Calculations on SiH3Cl adsorbed on Si-terminated Mo3Si(110) precovered with 17.7 Mo per nm² (periodic surface cell of 1.35 square nanometres) with r²SCAN+rVV10//rev-vdW-DF2 (remark: the same calculation in rev-vdW-DF2 missed its lab check on clean surfaces; an adsorbed state may be short-lived; it may split as it lands) yield an adsorption energy E_ads (negative = bound) of -0.96 eV.

Calculations on (100) cleavage with P replacing Fe atoms at the fracture plane in Fe (space group No. 229) (3.22 P atoms/nm² (1 per 4 primitive surface cells), charge-neutral supercell, cleaved between atomic layers 1.39 Å apart) with RPBE on rescaled PBEsol geometries (remark: not checked against measurements) yield a change in unrelaxed cleavage energy per P atom with respect to the pristine crystal of -0.94 eV, a critical cleavage stress σ_c for rigid separation, estimated at the PBEsol peak-stress opening of 27.6 GPa and a relative change in maximum cleavage stress compared with the pristine crystal, estimated at the PBEsol peak-stress separation of -8.8 %.

Calculations on CdS (space group No. 186) (WZ, (10-10)[-12-10] shear loading, other σ_ij = 0) with r2SCAN yield a minimum acoustic wave modulus ρv_min² (24.5% shear strain) of 2.2 GPa.

Calculations on the reaction Sn* + 4 F* + SiBr4(g) → Sn vacancy + SnF3Br(g) + SiFBr3(g) at a top Sn atom (originally bonded to 5 O and 1 F) on fluorinated rutile SnO2(110), with 9.3 F per nm² (1.29 nm² cell) with r²SCAN+rVV10 (remark: this method missed its lab check on which materials etch; sensitive to the slab's thickness) yield an overall reaction energy per atom removed of 4.79 eV.

With optB88-vdW//rev-vdW-DF2, we obtain for the surface reaction SiCl4* → SiCl3* + Cl* over MnP-structured RhSi(011), Si-terminated, axes b < a < c, with a preadsorbed F density of 10.1 per nm² (periodic surface cell of 1.58 square nanometres) (remark: the same calculation in rev-vdW-DF2 missed its lab check on clean surfaces' barriers; the layer has a lower arrangement that the search missed; the saddle has no imaginary mode on a rigid slab; the surface itself rearranges; counts from the reactant's rearranged layer; the top may be too high, as its layer is in a higher form than the reactant's; may include a further rebuilding of the surface; the saddle is mainly another motion than the bond's breaking) an E_TS relative to the gas-phase reactant of 1.42 eV and a change in apparent activation energy relative to the clean surface, both measured from the gas phase of 1.09 eV.

With LAK on r²SCAN geometries, we obtain for an In atom (bonded to 6 O; 3.87 Å from the defect) at interstitial H (charge -1; as H on metal; nearest metals Ga at 1.6 Å, In at 2.0 Å, Zn at 3.0 Å, Ga at 3.1 Å and In at 3.5 Å) in a-In–Ga–Zn–O with cation ratio In:Ga:Zn = 2:3:1 (remark: such values missed their lab check, which had only other elements; a learned potential made the glass; usually not the lowest form at this charge; includes a lasting rearrangement of the glass; the sign means little, as η is near 1) a ¹¹⁵In quadrupolar coupling constant C_Q of -128 MHz.

With LC-ωPBE-D3(BJ)/SMD//B3LYP-D4, we obtain for aqueous-phase Si–N bond cleavage by H2O in the silicon nitride model cluster SiF3-NHSi(OH)3 (neat H₂O, associative path, 3 added explicit H₂O) (remark: this method missed its lab check; ωB97M-V's Si-N barriers are far below those from measured etch rates) a maximum Gibbs energy rise from the reactants or any minimum to a later transition state at 25 °C of 20.0 kJ/mol and a log10(k_Eyring/s⁻¹) per bond at 25 °C in pure water of 9.3.

Calculations on a surface O atom (bonded to H and Si, and to Hf of the adsorbate; level with the adsorbate-free surface's top heavy atom) beside the adsorbed product of the step O-Hf(OEt)3* → O-HfH(OEt)2* + MeCH=O (earlier: Hf(OEt)4 monomer binds at O-H and loses OEt as EtOH) on α-cristobalite SiO2(101) slab with single (Q3) silanols at a coverage of 4.9 nm⁻² (coverage = 0.61/nm2) with r²SCAN+rVV10 (remark: the product may have lower forms) yield an O–H bond length of 0.97 Å, an O–Si bond length of 1.66 Å and a d(O–Hf_ads) of 2.39 Å.